| compound | space group | method | result | experiment |
|---|---|---|---|---|
| RbTmZrSe4 | P-1 | r2SCAN+rVV10 | density 4.97 g cm⁻³; energy above the convex hull of competing phases -12 meV atom⁻¹ | - |
| CsOs16Si14Sb2 | P4/mmm | DFT-r2SCAN | density 12.70 g cm⁻³; energy above the convex hull of competing phases 62 meV atom⁻¹; cohesive energy of the solid 6.39 eV/atom; total density of states (TDOS) at EF 0.30 per eV per atom | - |
| AlSiS3 | R-3 | r2SCAN+rVV10 | density 2.60 g cm⁻³; energy above the convex hull of competing phases 40 meV atom⁻¹; cohesive energy of the solid 4.49 eV/atom | - |
| LiCa3PtO6 | R-3c | DFT-r2SCAN | density 5.27 g cm⁻³; cohesive energy of the solid 5.08 eV/atom; total density of states (TDOS) at EF 0.376 per eV per atom | - |
| CoAsO4 | I41md | r2SCAN+U | density 6.12 g cm⁻³ | - |
| Mg12TeS11 | P2/m | DFT-r2SCAN | density 2.92 g cm⁻³; cohesive energy of the solid 3.89 eV/atom | - |
| TiSi2AsPS2 | Pnma | DFT-r2SCAN | density 2.97 g cm⁻³; energy above the convex hull of competing phases 42 meV atom⁻¹; cohesive energy of the solid 4.45 eV/atom | - |
| FeCrWO6 | P42nm | r2SCAN+U | density 6.77 g cm⁻³; energy above the convex hull of competing phases 5 meV atom⁻¹ | - |
| BaTaO2N | Cmcm | r2SCAN+rVV10 | density 8.20 g cm⁻³; energy above the convex hull of competing phases 111 meV atom⁻¹; cohesive energy of the solid 6.84 eV/atom | - |
| GeTeSe | Cc | r2SCAN+rVV10 | density 5.04 g cm⁻³; energy above the convex hull of competing phases 22 meV atom⁻¹; cohesive energy of the solid 3.24 eV/atom | GeTeSe (α): density = 5.6 g/cm³ |
| Li29MgZnO(CN2)15(NH2) | Cm | r2SCAN+rVV10 | density 1.65 g cm⁻³; energy above the convex hull of competing phases 34 meV atom⁻¹; cohesive energy of the solid 4.80 eV/atom | - |
| KZr4Ge4Sb2Te2 | I4/mmm | r2SCAN+rVV10 | density 6.68 g cm⁻³; cohesive energy of the solid 4.82 eV/atom; total density of states (TDOS) at EF 0.255 per eV per atom | - |
| Na3AuGa4Si8O24 | P2 | DFT-r2SCAN | density 4.51 g cm⁻³; energy above the convex hull of competing phases 54 meV atom⁻¹; cohesive energy of the solid 5.64 eV/atom | - |
| ordered Mg0.5Zn0.5As | Pca21 | DFT-r2SCAN | density 4.80 g cm⁻³; energy above the convex hull of competing phases 84 meV atom⁻¹; cohesive energy of the solid 2.61 eV/atom | - |
| CsHf3ZrN5 | R3m | r2SCAN+rVV10 | density 10.03 g cm⁻³; energy above the convex hull of competing phases 44 meV atom⁻¹; cohesive energy of the solid 6.81 eV/atom; total density of states (TDOS) at EF 0.18 per eV per atom | - |
| NiPt | I41/amd | DFT-r2SCAN | density 16.03 g cm⁻³; energy above the convex hull of competing phases 39 meV atom⁻¹; cohesive energy of the solid 5.24 eV/atom; total density of states (TDOS) at EF 1.05 per eV per atom | - |
| CsRbGd2O4 | P-6m2 | DFT-r2SCAN | density 6.74 g cm⁻³; energy above the convex hull of competing phases 1 meV atom⁻¹; cohesive energy of the solid 5.44 eV/atom | - |
| Cs2Ni15Ir3In16Sb4 | R3m | r2SCAN+rVV10 | density 8.52 g cm⁻³; energy above the convex hull of competing phases 57 meV atom⁻¹; cohesive energy of the solid 4.01 eV/atom; total density of states (TDOS) at EF 0.47 per eV per atom | - |
| CsNdMgTe3 | Cmcm | vdW-DF-cx | density 5.00 g cm⁻³; energy above the convex hull of competing phases 10 meV atom⁻¹ | - |
| Ag2Hg2SiSe2S3 | C2 | DFT-r2SCAN | density 6.12 g cm⁻³; energy above the convex hull of competing phases 53 meV atom⁻¹; cohesive energy of the solid 2.86 eV/atom | - |
| Ti2W3N6 | P6322 | DFT-r2SCAN | density 10.71 g cm⁻³; energy above the convex hull of competing phases 45 meV atom⁻¹; cohesive energy of the solid 6.70 eV/atom; total density of states (TDOS) at EF 0.10 per eV per atom | - |
| CaSnS2 | R-3m | r2SCAN+rVV10 | density 3.86 g cm⁻³; energy above the convex hull of competing phases 95 meV atom⁻¹; cohesive energy of the solid 4.37 eV/atom | - |
| Ta14Nb8HgBi4 | P4/mmm | DFT-r2SCAN | density 12.51 g cm⁻³; cohesive energy of the solid 6.39 eV/atom; total density of states (TDOS) at EF 0.967 per eV per atom | - |
| Ba3ScRuAsO4 | P4/nmm | r2SCAN+rVV10 | density 5.92 g cm⁻³; energy above the convex hull of competing phases 130 meV atom⁻¹; cohesive energy of the solid 5.75 eV/atom; total density of states (TDOS) at EF 0.18 per eV per atom | - |
| Y2Zr4C5F2 | R-3m | r2SCAN+rVV10 | density 6.02 g cm⁻³; energy above the convex hull of competing phases 56 meV atom⁻¹; cohesive energy of the solid 7.25 eV/atom; total density of states (TDOS) at EF 0.11 per eV per atom | - |
| KYGeO4 | Pnma | r2SCAN+rVV10 | density 4.16 g cm⁻³; energy above the convex hull of competing phases 12 meV atom⁻¹; cohesive energy of the solid 5.63 eV/atom | - |
| AgAl3P2S2 | Pmc21 | DFT-r2SCAN | density 3.12 g cm⁻³; energy above the convex hull of competing phases 19 meV atom⁻¹; cohesive energy of the solid 4.10 eV/atom | - |
| LaNi4Sn2 | I4/mcm | DFT-r2SCAN | density 8.66 g cm⁻³; energy above the convex hull of competing phases 8 meV atom⁻¹; cohesive energy of the solid 4.56 eV/atom; total density of states (TDOS) at EF 0.56 per eV per atom | - |
| orthorhombic Y2Mo3O12 | Pbcn | DFT-PBEsol | density 3.08 g cm⁻³; energy above the convex hull of competing phases -16 meV atom⁻¹ | Y2Mo3O12 (tetragonal, P-421m): density = 4.79 g/cm³ |
| RaTa2Se4 | Pbcm | r2SCAN+rVV10 | density 8.41 g cm⁻³; energy above the convex hull of competing phases 42 meV atom⁻¹; cohesive energy of the solid 5.43 eV/atom | - |
| TcGa31Sn7Sb16AsTe8 | Cm | r2SCAN+rVV10 | density 5.55 g cm⁻³; energy above the convex hull of competing phases 81 meV atom⁻¹; cohesive energy of the solid 3.17 eV/atom; total density of states (TDOS) at EF 0.00 per eV per atom | - |
| RhPt5Ge2 | Cm | DFT-r2SCAN | density 16.84 g cm⁻³; energy above the convex hull of competing phases 25 meV atom⁻¹; total density of states (TDOS) at EF 0.69 per eV per atom | - |